* Na3AgAl2B2S8 (space group C2, #5): DFT-HSE06 (remark: doubtful: it includes the strain energy of another functional's geometry) energy of mixing from Ag2AlBS4 and Na2AlBS4 in the I-4 structure -1.297 meV/atom